| Formula | Space group | Case | Method | Result |
|---|---|---|---|---|
| Sr2NiCuP2 | P-6m2 | - | PBEsol | bulk modulus K 81 GPa |
| ZrIr2SiGe | I4mm | cell parameters taken from ZrNi2SiGe | r2SCAN | average nearest-neighbor distance ⟨d_NN⟩ 2.381 Å; average of the 4 shortest interatomic distances from the Ir site 2.329 Å |
| Y2As | P4/nmm | - | HSE06 | cell volume per atom 25 Å3/atom |
| VRe | Pm-3m | - | RPA@r²SCAN | ΔE relative to Imma -46.86 meV per atom |